Computed values

- ZrV (space group P4/nmm): DFT (r2SCAN) mass per unit volume 6.490 g/cc, nearest-neighbor distance averaged over all atoms 2.738 Å, a 3.198 Å, unit-cell edge length c 7.115 Å, average distance from the V site to its 13 nearest neighbors 2.901 Å